Calculated properties

trigonal CaMg2AsSb in P3m1 by GGA-PBEsol -> volume 25.3 Å³ per atom
tetragonal TaNb3Ru4 in P4/mmm by PET-OMAD-S (machine-learned potential) -> volume 15.5 Å³ per atom
tetragonal VAu3 in P4/nmm by PET-OMat-S (machine-learned potential) -> volume 17.0 Å³ per atom
hexagonal K2NaP in P63mc by SevenNet-0 (machine-learned potential) -> volume 32.5 Å³ per atom
Sc4MnAl3 in P4/mmm by PET-OMat-S (machine-learned potential) (remark: doubtful: it relaxed to a cell whose proportions differ from the given one's by over 8%) -> volume 18.5 Å³ per atom
monoclinic La2Cs2SeSTe2 in Pm by r²SCAN+D4 -> volume 38.6 Å³ per atom
Nb3WC4 in Fmm2 by r²SCAN -> volume 11.3 Å³ per atom
Ta3Ir2PdGaIn2 in Amm2 by PET-OMAD-S (machine-learned potential) -> volume 16.4 Å³ per atom